First-principles data

gaseous SeH(NEt2) (name: (diethylamido)hydridoselenium) was studied in ωB97M-V//ωB97X-D3(BJ), where its Se 4p character of the excess-electron orbital in the fragmented anion equals 94 % and its r.m.s. radius of the captured electron's orbital in the anion after dissociation equals 1.7 Å.